crystal  symmetry  method  computed energy gap [eV]
CrTa4Se4  Pbam  HSE06  0.00
cubic nickel zinc germanide NiZnGe  No. 216  HSE06  0.00
Ca3Co3N5  P-1  HSE06  0.66
tetragonal potassium osmium fluoride KOsF8  No. 129  HSE06  2.87
rhombohedral calcium lanthanum yttrium sulfide Ca3La3YS8  No. 166  HSE06  0.00
tetragonal LaIr2GeP  No. 129  HSE06  0.00
rhombohedral lanthanum yttrium aluminum oxide LaY3Al4O12  No. 155  r2SCAN  5.37
hexagonal lanthanum cobalt aluminum sulfide La3CoAlS7  No. 173  HSE06  2.59
tetragonal LaPaN2Se  No. 107  HSE06  2.49
orthorhombic Ni5Pt intermetallic  No. 65  HSE06  0.00
triclinic C8H21O4PS  No. 2  HSE06  7.13
NaPdF4  P21/c  HSE06  2.58